First-principles data

hafnium zirconium nitride (HfZr$_2$N) (space group Cmc2$_1$, #36) | v2-sregTM | density of states within about 0.2 eV of the Fermi level 0.653 states/eV per atom
C$_3$H$_9$ClSi (space group P2$_1$/m, #11), at 2 GPa | r2SCAN+D3(BJ)-ATM (remark: doubtful) | hole mass (harmonic mean over directions) 1.593 m_e
Ir8Pt (space group I4/mmm) | r2SCAN | elastic constant C33 604.5 GPa | elastic constant C44 247.7 GPa | Poisson's ratio (Hill average) 0.252 | longitudinal speed of sound in a polycrystal 5.402 km/s | transverse speed of sound in a polycrystal 3.110 km/s | elastic Debye temperature 423.3 K
In$_4$Hg$_3$CdLa$_4$Mg$_4$ (space group P$\bar{4}$3m, #215) | r2SCAN | density 7.229 g/cm³ | mean distance to the nearest neighbour 3.227 Å | lattice constant a 7.486 Å | mean distance from the Hg site to its 8 nearest neighbours 3.238 Å